Calculated properties

* AgCd2GaS4 [I-42m], Sr on Ag's site, in the growth that favours it most: r2SCAN with HSE06 band edges defect formation energy E^f for a mid-gap Fermi level 1.06 eV
* rutile SnO2 [P42/mnm], F on O's site next to a vacancy of Sn: hybrid DFT (HSE06) (remark: F_O–v_Sn can rearrange into a lower defect; v_Sn can rearrange into a lower defect) binding energy for (F$_{O}$–v$_{Sn}$) (q = -2) formed from F$_{O}$ (q = +1) + v$_{Sn}$ (q = -3) (energy cost of separating the pair) 2.49 eV
* AgCd2InSe4 [I-42m], (110) surface, ending in AgInSe2 over Cd2Se2, from the bulk band edges: hybrid DFT (HSE06) E$_{vac}$ − E$_{VBM}$ 6.0 eV
* orthorhombic N$_{2}$O$_{3}$Zr$_{3}$ [Cmcm], Ni$_{Zr}$, 4c site (0, 0.19, 0.25), most favorable growth conditions for this defect: r2SCAN with HSE06 band edges defect formation energy at the valence band maximum (q = -4) 16.72 eV
* cubic La$_{3}$O$_{6}$Y [Ia$\bar{3}$], O$_{i}$ migration, ion charge: -2, path: the easiest: r2SCAN on a learned potential's paths migration barrier 0.86 eV
* rhombohedral Cu$_{3}$STe$_{3}$V (02$\bar{2}$1) surface [R3m], V-terminated, with TeS beneath: DFT (r2SCAN) work function φ 4.3 eV
* 6H-perovskite Ba$_{3}$MgO$_{9}$Ru$_{2}$ (10$\bar{1}$0) surface, terminated by half a layer of Ba$_{2}$Mg$_{2}$, with O beneath: DFT (r2SCAN) surface relaxation Δz of the outer Ba atoms (relative to the slab center, outward positive) -0.18 Å, surface relaxation Δz of the outer Mg atoms (relative to the slab center, outward positive) -0.45 Å
* Cu2GaBS4 [I-4, No. 82], interstitial H atom: r2SCAN with HSE06 band edges transition level ε(+1/-1) measured from the VBM 1.16 eV, transition level ε(+1/-1) measured down from the CBM 1.92 eV
* tetragonal F$_{4}$Sn [I4/mmm], Ga$_{Sn}$: r2SCAN+rVV10 with HSE06 band edges (remark: further charges may be stable) 0–0 transition energy for electron capture starting from charge state 0 2.83 eV, E$_{rel}$ (e⁻ capture at q = 0) 1.73 eV, average phonon energy ⟨ħω⟩ for electron trapping at a defect of charge 0 43 meV, lower-bound Huang-Rhys factor for capture of an electron by the defect with charge 0 40.0, classical electron capture barrier for charge state 0 0.18 eV, luminescence band maximum for radiative capture of an electron by the defect with charge 0 1.10 eV
* triclinic As$_{2}$Se$_{3}$ [P$\bar{1}$], electron self-trapping: r2SCAN+rVV10 (remark: no self-trapped carrier was found) stabilisation energy of the self-trapped state 0.00 eV
* rhombohedral F$_{6}$LiSb [R$\bar{3}$], W$_{Sb}$: r2SCAN with HSE06 band edges (remark: further charges may be stable) emission linewidth at 300 K for hole capture by the 0 charge state 0.84 eV
* orthorhombic BaS$_{4}$Sm$_{2}$ (001) surface [Pnma], S-terminated, with S and Ba beneath: r2SCAN+rVV10 surface relaxation Δz of the outer S atoms (relative to the slab center, outward positive) -0.12 Å
* corundum-type In$_{2}$S$_{3}$, S diffusion via vacancies, ion charge: -2, path: the easiest: HSE06 on a learned potential's paths migration barrier 1.03 eV
* Mg4Sb2O9 [P-3c1], O vacancy, site 6f at 0.29 0 0.25, in the growth that favours it most: r2SCAN with HSE06 band edges defect formation energy E^f for a mid-gap Fermi level 1.98 eV
* tetragonal Ge$_{2}$P$_{2}$Sr [P4$_{2}$mc], Si$_{P}$: hybrid DFT (HSE06) transition level ε(0/-1) measured from the VBM 0.35 eV, transition level ε(0/-1) measured down from the CBM 0.78 eV
* hexagonal Ca$_{10}$F$_{2}$O$_{24}$P$_{3}$V$_{3}$ (0001) surface [P$\bar{6}$], terminated by half a layer of Ca, with 3 O beneath, from the bulk band edges: hybrid DFT (HSE06) E$_{vac}$ − E$_{VBM}$ 7.1 eV
* chalcopyrite CuGaSe$_{2}$ (110) surface [I$\bar{4}$2d], CuGaSe$_{2}$-terminated, with CuGaSe$_{2}$ beneath: DFT (r2SCAN) calculated surface band gap 0.57 eV
* monoclinic GaInO$_{4}$Zn [P2/m], (N$_{O}$–v$_{In}$) defect complex, atomically ordered alloy: hybrid DFT (HSE06) (remark: N_O–v_In(+4) may not be converged; shallow levels aren't counted) highest stable charge state 4 e
* Zn5TeSe4 [I-4m2], Se on Zn's site, site 4e at 0 0 0.19, in the growth that favours it most: r2SCAN with HSE06 band edges defect formation energy at the valence band maximum (q = +2) 1.83 eV, defect formation energy at the valence band maximum (q = +1) 1.89 eV, defect formation energy at the valence band maximum (q = 0) 2.25 eV, defect formation energy at the valence band maximum (q = -1) 4.02 eV, defect formation energy at the valence band maximum (q = -2) 5.46 eV
* rhombohedral MgO$_{3}$Zr (11$\bar{2}$0) surface [R3c], O-terminated, with 2 O beneath: DFT (r2SCAN) surface relaxation Δz of the outer O atoms (relative to the slab center, outward positive) -0.10 Å
* wurtzite CdS (10$\bar{1}$0) surface [P6$_{3}$mc], CdS-terminated, with CdS beneath: r2SCAN+rVV10 E − E$_{VBM}$ of occupied surface states 0.15 eV, average surface stress (f$_{xx}$ + f$_{yy}$)/2 (positive in tension) 0.0 N/m
* cubic Au$_{3}$Bi$_{4}$La$_{3}$ (110) surface [I$\bar{4}$3d], LaAu-terminated, with Bi beneath, from the bulk band edges: hybrid DFT (HSE06) E$_{vac}$ − E$_{VBM}$ 4.1 eV
* α-Al2O3 [R-3c], F on O's site next to a vacancy of Al: hybrid DFT (HSE06) (remark: v_Al can rearrange into a lower defect) binding energy for E$_{F}$ = E$_{v}$ + E$_{g}$/2 (energy cost of separating the pair) 1.83 eV, binding energy for n-type limit, E$_{F}$ = E$_{c}$ (energy cost of separating the pair) 0.66 eV, binding energy for neutral defects (energy cost of separating the pair) 8.13 eV
* triclinic AgCuF$_{3}$ [P$\bar{1}$]: DFT (r2SCAN) V/N 12 A^3/atom